| Compound | Space group | Case | Method | Remark | Result |
|---|---|---|---|---|---|
| Hf₃Ta₂NbN₆ | P3m1 | - | HSE | - | DOS near E_F (about ±0.4 eV) 0.227 states/eV per atom |
| Mg₂HgTe₃ | Cc | - | revTPSS | doubtful: it includes the strain energy of another functional's geometry | E_form -0.63 eV per atom |
| Co3Zn | P-6m2 | neutral Co vacancy (next to 9 Co and 3 Zn), 36-atom cell | r2SCAN+rVV10 | - | DOS near E_F (about ±0.4 eV) 0.737 states/eV per atom; degree of spin polarisation around E_F -61.21 %; total spin magnetic moment of the cell 45.73 Bohr magnetons; maximum spin magnetic moment on a single atom 1.954 Bohr magnetons |
| Au4CuGa | Cmmm | (010) surface, 5.4 Å film | GGA-PBEsol | - | electron work function 4.83 eV |
| ordered Ta₀.₅Nb₀.₅W₀.₅Mo₀.₅ | Cmm2 | neutral Ta antisite on the W site (Ta(W)), 36-atom cell, from the pure elements | HSE | doubtful: it includes the strain energy of another functional's geometry | E_form -0.03 eV |
| In₄Ga₂AlP₇ | Cm | neutral Ga monovacancy (V(Ga)) (site 1 of 2), 42-atom cell | HSE | - | calculated largest E_g near the Fermi energy 1.771 eV; calculated energy of the lowest unoccupied state relative to the highest occupied state 0.000 eV |
| Mo2S3Te | P2/m | sheet, 2 layers | rVV10 | - | energy of cleavage 0.50 J m-2 |
| Ca4Mg | P-421c | - | GGA-PBEsol | - | B_0 19 GPa |
| Ti4Pt3NiGe4 | Amm2 | neutral Ge vacancy (next to 1 Ni, 3 Pt and 6 Ti), 24-atom cell, from the pure elements | AM05 | doubtful: it includes the strain energy of another functional's geometry | E_form 4.30 eV |
| TaVWSi₆ | Fmm2 | - | WC | doubtful: it includes the strain energy of another functional's geometry | E_form -0.46 eV per atom |
| Sr₂Pt₃AuGe₄ | P4̄m2 | neutral Pt monovacancy (V(Pt)) (4-fold site), 30-atom cell, from the pure elements | GGA-PBEsol | - | E_form 1.18 eV |
| Mg₄Pd₂Sn₅ | P2/m | Sb substituting for Sn (Sb(Sn)) (site 2 of 3), 1 in 15 | r²SCAN | doubtful: the k-mesh, or the interpolation on it, may be too coarse | a-axis length 7.522 angstrom; b lattice parameter 3.265 angstrom; unit-cell parameter c 9.663 angstrom; relative variation of the volume per atom -0.210 % |
| CaP3 | C2/m | (100) surface, 7.9 Å film | HSE12s | - | calculated direct band gap 0.373 eV |
| CaAg3In | I4mm | (100) surface, 4.1 Å film | HISS+SOC | doubtful | DOS near E_F (about ±0.2 eV) 0.401 states/eV per atom |
| MgHfZrPd(110) slab | P4mm | 9.2 Å film | HSE | - | electron work function 3.85 eV |
| K₂Mn₃S₄ | P2/c | neutral K self-interstitial (Kᵢ), 36-atom cell | GGA-PBEsol | not the ground state | total spin magnetic moment of the cell 59 Bohr magnetons; maximum spin magnetic moment on a single atom 4.162 Bohr magnetons |